Simulation summary

Calculations on an antiparallel bilayer of CdI2-type ZnCl2 on GaS with its upper layer shifted 1/6 of the cell's long diagonal from AbbA AcB stacking (sites lettered from the bottom, anions in capitals, strained to a common lattice, AbbA BaC is at 1/3) with r2SCAN+rVV10 (remark: not checked against measurements) yield an energy relative to AbbA BaC stacking of 33.86 meV per unit cell, an interlayer spacing between the facing atomic planes of 3.484 Å and an electrostatic potential step (vacuum above minus below) of 44.3 mV.